crystal	system	theory	remark	result
an isolated pair of neutral Rb and Ru atoms	lowest electronic state found, relative to the separate atoms	scalar-relativistic MP2	not checked against measurements	interaction energy ΔE_int at 1 Å 189.5 eV; interaction energy ΔE_int at 1.1 Å 118.7 eV; interaction energy ΔE_int at 1.2 Å 74.82 eV; interaction energy ΔE_int at 1.3 Å 47.47 eV; interaction energy ΔE_int at 1.4 Å 30.05 eV; interaction energy ΔE_int at 1.5 Å 18.54 eV
gas-phase abstraction Ru(C2H5)Cp(CO)2 + H → Ru(CH3CH)Cp(CO)2 + H2	-	ωB97M-V//ωB97X-D3(BJ)	this method missed its lab check on transition metals' reaction enthalpies	molar reaction enthalpy ΔrH at T = 298 K -27.1 kJ mol⁻¹; ΔG_rxn (100 °C, 1 bar) -38.2 kJ mol⁻¹; ΔG_rxn (200 °C, 1 bar) -41.2 kJ mol⁻¹; ΔG_rxn (300 °C, 1 bar) -44.2 kJ mol⁻¹; ΔG_rxn (400 °C, 1 bar) -47.3 kJ mol⁻¹
free-standing ZrO2 slab (parent phase: tetragonal P42/nmc, orientation: (101), cation layers: 5)	indexed with a = 3.6 Å, b = 3.6 Å, c = 5.2 Å, clean slab biaxially strained by +1.5%	r²SCAN+rVV10	not checked against measurements; it may have no barrier to the lower form; only metastable	eff. coordination no., cation layer 1 from the surface, avg. of both faces 5.5; eff. coordination no., cation layer 2 from the surface, avg. of both faces 6.6; eff. coordination no., cation layer 3 from the surface, avg. of both faces 6.6
gaseous RhF	-	PBE0-D3(BJ)	spin-orbit coupling is treated only roughly	interatomic distance between the central rhodium atom and the fluorine atom of the ligand 1.936 angstrom; IAO charge on the central Rh 0.67 e; net atomic charge of the central rhodium atom by Bader partitioning 0.67 e
an O vacancy near the interface of monoclinic ZrO2(001) on amorphous SiO2	0.6 Å into the amorphous SiO2 from interface 1, at a site bonded to 1 Si + 1 Zr	r2SCAN meta-GGA	one site in one model; the same calculation in HSE06 missed its lab check	disproportionation energy U_eff for 2 D^q → D^(q+1) + D^(q−1), q = +1 -0.53 eV; disproportionation energy U_eff for 2 D^q → D^(q+1) + D^(q−1), q = 0 1.08 eV
the (11-29)[1-100] symmetric tilt grain boundary in hcp Ru	-	DFT (PBEsol)	not checked against measurements	separation work 4.77 J/m2
amorphous ternary oxide containing gallium and zinc in a mole ratio of 1 to 5	O atom (neighbours Ga at 1.85 Å (which has 3 O), Ga at 1.88 Å (4 O), Zn at 1.93 Å (4 O); 3.45 Å from the defect) at an O vacancy (charge +1; the missing O was bonded to 1 Ga and 2 Zn; nearest metals Ga at 1.8 Å, Zn at 2.0 Å, Zn at 2.7 Å, Zn at 2.8 Å and Zn at 2.8 Å)	LAK on r²SCAN geometries	not checked against measurements; a learned potential made the glass; this form is never the stable one in HSE06	A_iso(¹⁷O) -41.4 MHz; ¹⁷O HFC tensor principal value of least magnitude -31.8 MHz; intermediate-magnitude principal value of the ¹⁷O hyperfine tensor -32.0 MHz; largest-magnitude principal value of the ¹⁷O hyperfine tensor -60.2 MHz
short-circuited Pt(111)/wurtzite Al0.67Sc0.33N(0001)/Pt(111) capacitor	12 cation layers thick, ordered alloy with minority cations in zigzag chains, fcc Pt strained to match the film, abrupt interfaces, single domain	spin-polarized r²SCAN+rVV10 on geometries relaxed without spin	the same calculation in HSE06 missed its lab check	electron barrier Φe at the interface with negative bound polarization charge 1.86 eV; electron Schottky barrier height with polarization pointing toward the interface 2.18 eV; Schottky barrier for holes ΦBp (P away from the contact) 1.47 eV; Φp (P pointing toward the interface) 1.14 eV
the aqueous cleavage of the Si-O bond of Si(CH3)3-OSiH3 (a cluster model of a low-k organosilicate) by HF2⁻ with NH4⁺	3 further explicit waters, etchant at 1 mol/L, its parts already together, direct path with no adduct	PBE0-D3(BJ)/SMD//B3LYP-D4	this method missed its lab check	Gibbs free energy barrier at 25 °C (largest rise from the reactants or any preceding minimum) 84.8 kJ mol⁻¹; lg(k/s⁻¹) per bond from Eyring theory at 25 °C and c(preassociated etchant) = 1 mol/L -2.1
the gas-phase dissociation Cu(OtBu)⁻ → Cu + OtBu⁻	-	ωB97M-V//ωB97X-D3(BJ)	not checked against measurements	0 K dissociation energy 1.91 eV
a-In–Ga–Zn–O with cation ratio In:Ga:Zn = 2:1:2	O atom (bonded to 1 In and 3 Zn; 4.00 Å from the defect) at interstitial H (charge -1; as H on metal; nearest metals Zn at 1.8 Å, In at 1.9 Å, Zn at 2.4 Å, In at 3.3 Å and Zn at 3.4 Å)	HSE06 on r²SCAN geometries	such values missed their lab check; a learned potential made the glass; usually not the lowest form at this charge	¹⁷O quadrupole coupling C_Q (eQV_zz/h) 2.13 MHz
Si	Au on a lattice site neighboring Al on a lattice site, overall spin moment 1 μB when the defect charge is -1, 0 μB when it is -2	DD-r²SCAN	-	(1−/2−) double acceptor level above the valence band 1.01 eV; (1−/2−) double acceptor level below the conduction band 0.14 eV
adsorbate-free W(110)	reaction Cl* + H* → HCl (ligand's removal by adsorbed hydrogen; following HCl → Cl* + H*), periodic surface cell, 1.13 nm²	rev-vdW-DF2//r²SCAN+rVV10	not checked against measurements	energy of reaction to the separated products 2.69 eV; reaction energy with products still adsorbed 2.35 eV; desorption energy of the volatile product 0.34 eV
bare Pt(111) substrate	ordered monolayer of the thiol C18H38S (R-SH → RS* + ½ H2, R = octadecyl), Γ = 4.28 molecules nm⁻², 2/cell	optB88-vdW on rev-vdW-DF2 geometries	not checked against measurements; noisy by about 0.05 eV	work function of the unfunctionalized surface 6.00 eV
amorphous In-Ga-Zn oxide (In:Ga:Zn = 2:1:3)	O atom (bonded to 1 In, 1 Ga and 1 Zn; 2.92 Å from the defect) at an O vacancy (charge 0; the missing O was bonded to 2 In, 1 Ga and 1 Zn; nearest metals In at 1.9 Å, In at 2.2 Å, Ga at 2.4 Å, Zn at 3.0 Å and Zn at 3.4 Å)	LAK on r²SCAN geometries	such values missed their lab check; a learned potential made the glass; includes a lasting rearrangement of the glass	¹⁷O quadrupole coupling C_Q (eQV_zz/h) 4.39 MHz
gaseous SiEt(NMe2)2⁻	singlet, anion of: bis(dimethylamido)(ethyl)silicon	ωB97X-D3(BJ)	-	q_Hirshfeld(Si) -0.03 e; ethyl group Hirshfeld charge q(Et) -0.29 e; min. Hirshfeld charge, single NMe2 ligand -0.35 e; most positive Hirshfeld partial charge on a single N(CH3)2 ligand -0.33 e